Simulation summary

We ran DFT (r2SCAN) on Hf$_2$Rh$_9$Sn (P4/mmm) and found that its d$_{NN}$(Hf–Rh) is 2.76 Å, its smallest rhodium–rhodium separation d$_{min}$ is 2.76 Å and its d$_{NN}$(Rh–Sn) is 2.77 Å. We ran DFT (r2SCAN) on Pd$_8$BiSe$_2$ (P-1) and found that its Pd 4d orbital occupancy per atom is 9.3, its occupied Pd 4d band center relative to the Fermi level is -2.72 eV, its Bi 6s orbital occupancy per atom is 1.8, its occupied Bi 6s band center relative to the Fermi level is -11.26 eV, its Bi 6p orbital occupancy per atom is 3.0 and its occupied Bi 6p band center relative to the Fermi level is -4.00 eV. When Pd$_2$Ga (Pnma) is calculated with DFT (r2SCAN), the stiffness matrix element C$_{11}$ is 193 GPa, the stiffness matrix element C$_{12}$ is 148 GPa, the stiffness matrix element C$_{13}$ is 116 GPa, the stiffness matrix element C$_{22}$ is 238 GPa, the stiffness matrix element C$_{23}$ is 153 GPa and the stiffness matrix element C$_{33}$ is 253 GPa. When the 119Sn Mössbauer spectrum of Hf3Ti2Sn (Cmmm) is calculated with DFT (r2SCAN), the Sn isomer shift δ (vs. CaSnO$_3$ or SnO$_2$) is 1.48 mm/s, the ΔE$_Q$(Sn) is 0.48 mm/s, the main component V$_{zz}$ of the EFG tensor at Sn is -5.18 ×10²¹ V/m² and the η of the EFG at Sn is 0.88. When Fr$_3$PbHg$_2$F$_9$ (P-3m1) is calculated with DFT (r2SCAN), the electron band mass is 0.47 m0. We ran r²SCAN shifted to the HSE06 gap on Cs$_2$NaPrF$_6$ (Fm-3m) and found that its energy at which direct absorption first reaches 10 per micrometre is 9.51 eV, its linear absorption coefficient (direct transitions, 589 nm) is 0.00 per μm and its photovoltaic efficiency limit of a 0.5 μm film from direct optical transitions is 0.0 %. We ran DFT (r2SCAN) on Ti$_7$TaN$_8$ (Fm-3m) and found that its λ$_{dip}$ (reflectance) is 400 nm and its R at the reflectance dip is 12 %. We ran DFT (r2SCAN) on Ca$_2$Pt$_3$Cu (P6$_3$/mmc) and found that its ratio of absorption cross-section to particle volume for a small sphere suspended in water at wavelengths of 400 to 700 nm is 16 μm²/μm³ and its ratio of absorption cross-section to particle volume for a small sphere suspended in water at wavelengths of 700 to 1350 nm is 5.6 μm²/μm³.